## a free-standing (112) film of 6 cation layers cut from anatase (I41/amd) TiO2, with 1 × (O replaced by 2 Cl) on each face per 29 Å² cell
HSE06 on r2SCAN+rVV10 geometries results
remark: not checked against measurements; these methods wrongly put other TiO2 phases below rutile
energy relative to the bulk rutile (P42/mnm) phase and free HCl and H2O at 0 K: 72.2 meV per cation
excess energy of the underlying bulk polymorph over bulk rutile (P42/mnm): -91.7 meV per cation